DFT results

According to BEEF-vdW, CoRhRu in P3m1, no. 156 has a mean density of states in a window of roughly ±0.4 eV centred on EF of 1.309 states/eV per atom, a spin polarization near the Fermi level of -10.92 % and a maximum site-projected spin moment of 1.499 Bohr magnetons. At the HISS level, the (100) surface of Co3Pd in I4/mmm (7.2 Å film) (remark: doubtful: the run may have ended in a false, metastable or unconverged electronic or spin state) shows a mean density of states in a window of roughly ±0.2 eV centred on EF of 0.199 states/eV per atom, a spin polarization near the Fermi level of -14.03 % and a maximum site-projected spin moment of 2.363 Bohr magnetons. According to GGA-PBEsol, PbPd4Sn in Pmn2_1, no. 31 has a heat of formation of -0.40 eV/atom. At the PET-MAD-S 1.6 (machine-learned potential) level, Ge2SeSn2Te3 in Cm, no. 8 shows a bulk modulus K of 26 GPa. According to HSE06 hybrid DFT, a (100) film of Cr4Ru (about 10 Å thick ({210} on the underlying cubic axes)) has a mean density of states in a window of roughly ±0.2 eV centred on EF of 0.642 states/eV per atom. At the HSE06 hybrid DFT level, BiGaSe3 in P2_1/m, no. 11 shows a heat of formation of -0.47 eV/atom. At the PET-MAD-S 1.6 (machine-learned potential) level, AgGa5Mg4 in P4/mmm, no. 123 (remark: without LO-TO splitting) shows a top zone-centre optical mode of 227 cm-1. At the HISS level, a FePTe(001) slab in P2_1/c, no. 14 (film thickness 11.0 Å) shows a work function φ of 4.83 eV.